Task: estimate the r2SCAN on r2SCAN+rVV10 geometries result for one CH4 molecule in amorphous SiO2 of low density (at one cell's bottleneck, in a ring of 9 Si and 9 O atoms, centred 2.6 Å from the nearest atom of the undisturbed glass, closest contact H to O 2.38 Å) (remark: not checked against measurements; the glass is a bond-switching model).
Answer: barrier to permeation (highest point of the easiest path through the glass, relative to the free gas) 0.41 eV and barrier to diffusion (highest point of the easiest path through the glass, relative to the lowest site) 0.48 eV

Task: estimate the rev-vdW-DF2 on r2SCAN+rVV10 geometries result for one H2 molecule in hydrogenated a-SiCN containing 21 atom % H (Si46N32C26H28 supercell) (at the bottleneck of one cell, ring of 11 Si, 5 C and 6 N atoms, centered 1.87 Å from the nearest atom of the unperturbed glass, shortest contact H–H 1.88 Å) (remark: not checked against measurements; the glass is a bond-switching model; for the intact gas, which may also react with the glass).
Answer: barrier to permeation (highest point of the easiest path through the glass, relative to the free gas) 0.26 eV and barrier to diffusion (highest point of the easiest path through the glass, relative to the lowest site) 0.43 eV

Task: estimate the r2SCAN on r2SCAN+rVV10 geometries result for one N2 molecule in p-OSG (SiCOH) with 2 CH3 per 3 Si (cell composition Si27C18O45H54) (diffusion bottleneck in a single cell, its center 2.87 Å from the closest atom of the guest-free glass, closest contact d(N–H) = 2.90 Å) (remark: not checked against measurements; the glass is a bond-switching model; a lower path may be missing; the top is approximate, as no saddle converged).
Answer: barrier to permeation (highest point of the easiest path through the glass, relative to the free gas) -0.02 eV and barrier to diffusion (highest point of the easiest path through the glass, relative to the lowest site) 0.02 eV

Task: estimate the r2SCAN on r2SCAN+rVV10 geometries result for one Ar atom in a-Si2N2O (at the migration bottleneck of one glass model, inside a ring with 5 Si, 4 N and 1 O members, centred 1.82 Å from the nearest atom before gas insertion, tightest contact 2.37 Å from guest Ar to host O) (remark: not checked against measurements; a learned potential made the glass).
Answer: barrier to permeation (highest point of the easiest path through the glass, relative to the free gas) 5.84 eV and barrier to diffusion (highest point of the easiest path through the glass, relative to the lowest site) 5.44 eV